ordered LiTa<sub>0.5</sub>Nb<sub>0.5</sub>O<sub>3</sub> (R3, #146) (under biaxial strain of +2.4% in the (0001) plane) was studied in GW (G0W0 from PBE), where its calculated bandgap energy equals 5.1 eV. Within PBE+D3(BJ), SnSeTe (P3m1, #156) (under biaxial strain of +2% in the (0001) plane) is found to have a calculated bandgap energy of 0.0 eV.